First-principles data

| Crystal | Space group | System | Method | Remark | Result |
|---|---|---|---|---|---|
| V<sub>4</sub>MoIr<sub>5</sub> | P4/mmm | - | r²SCAN | - | a-axis lattice constant 2.740 angstrom; cell parameter along the c axis 18.45 angstrom; theoretical density 15.11 g/cc; mean nearest-neighbour (NN) spacing 2.662 angstrom; minimum nearest-neighbour distance 2.652 angstrom |
| Nb<sub>2</sub>PdAl<sub>3</sub> | P6<sub>3</sub>/mmc | - | r²SCAN | - | a-axis lattice constant 5.208 angstrom; cell parameter along the c axis 7.953 angstrom; theoretical density 6.634 g/cc; mean nearest-neighbour (NN) spacing 2.619 angstrom; minimum nearest-neighbour distance 2.516 angstrom |
| Tl<sub>3</sub>AgH<sub>4</sub> | Imm2 | - | HSE | - | a-axis lattice constant 5.711 angstrom; lattice constant b 7.863 angstrom; cell parameter along the c axis 6.561 angstrom; theoretical density 8.172 g/cc; mean nearest-neighbour (NN) spacing 2.043 angstrom; mean interatomic distance between thallium and its 3 nearest neighbouring atoms 2.454 angstrom |
| SrFeO<sub>6</sub>I | P312 | - | HSE | not the ground state | a-axis lattice constant 5.192 angstrom; cell parameter along the c axis 5.361 angstrom; theoretical density 4.860 g/cc; mean nearest-neighbour (NN) spacing 1.963 angstrom; minimum nearest-neighbour distance 1.873 angstrom |
| Fe<sub>3</sub>Ni | R-3m | - | r²SCAN | - | a-axis lattice constant 8.041 angstrom; cell parameter along the c axis 2.467 angstrom |
| cubic cadmium selenide | F-43m | Sb replacing Cd, 1-in-16 replacement | r²SCAN | - | a-axis lattice constant 6.182 angstrom; average distance from the dopant site to its 4 nearest neighbors 2.808 angstrom; ΔV<sub>atom</sub>/V<sub>atom</sub> 2.379 % |
| LaCr4Al8 | C2/m | Cd substituting for Al (14-fold site), 1 in 16 | GGA-PBEsol | - | a-axis lattice constant 10.35 angstrom; lattice constant b 8.995 angstrom; cell parameter along the c axis 5.019 angstrom; average distance from the dopant site to its 14 nearest neighbors 2.950 angstrom; ΔV<sub>atom</sub>/V<sub>atom</sub> 1.499 % |
| In3S4 | I41/amd | Ti substituting for In (4-fold site), 1 in 12 | r²SCAN | - | a-axis lattice constant 7.768 angstrom; cell parameter along the c axis 10.96 angstrom; average distance from the dopant site to its 4 nearest neighbors 2.440 angstrom; ΔV<sub>atom</sub>/V<sub>atom</sub> -1.897 % |